DFT results

Sc5SbS4 (Immm), (010) surface, ending in Sc5SbS4 over Sc5SbS4 by DFT (r2SCAN) -> tensile surface stress averaged over directions 1.8 N/m
In4As3Te (#121), (001) surface plane, half a plane of In termination above AsTe by r2SCAN+rVV10 -> work function 4.54 eV
HfZrO4 (#7), lanthanum atom occupying a zirconium lattice site neighboring a tantalum atom occupying a hafnium lattice site, atomically ordered alloy by hybrid DFT (HSE06) (remark: the host may rearrange around La_Zr–Ta_Hf(+2); the host may rearrange around La_Zr(+1)) -> binding energy (positive if they attract) (La_Zr(+1) + Ta_Hf(+1) → La_Zr–Ta_Hf(+2)) 0.05 eV
Mn7ZnN2 (#123), (001) surface plane, Mn2N termination above 2 Mn by DFT (r2SCAN) -> work function 3.62 eV